First-principles data

| crystal | case | theory | remark | calculated bandgap shift upon doping, measured between the host-like band edges [eV] |
|---|---|---|---|---|
| InAlP2:Si (P-4m2, [Si] = 6.8×10²⁰ cm⁻³, 6.25% of Al sites) | periodically doped ordered alloy, neutral impurities, r2SCAN cell parameters from before doping, excluding SOC | r2SCAN meta-GGA | the same calculation in HSE06 missed its lab check | -0.022 |
| V-substituted 4H-SiC (P63mc, 2.78% of Si atoms replaced, dopant density 1.3×10²¹ cm⁻³) | r2SCAN cell dimensions of the dopant-free crystal, periodic neutral dopants, k site 4-fold coordinated by C, local point group m, spin-orbit effects excluded | r2SCAN meta-GGA | not checked against measurements; another form is close in energy, and other methods may prefer it; other states lie between the host-like edges | 0.054 |
| ZnSe (F-43m) with 6.25% of the Se atoms replaced by Cl (1.4×10²¹ cm⁻³) | periodic charge-neutral doping, pristine r2SCAN lattice constants, SOC not included | r2SCAN meta-GGA | the same calculation in HSE06 missed its lab check | -0.042 |
| CdTe (F-43m) at a substitutional Sb doping level of 4.5×10²⁰ cm⁻³ (Te-site dopant fraction x = 3.12%) | without spin-orbit coupling, r2SCAN+rVV10 cell size and shape kept as before doping, periodically spaced neutral dopants | HSE06 on r2SCAN geometries | this method missed its lab check | -0.111 |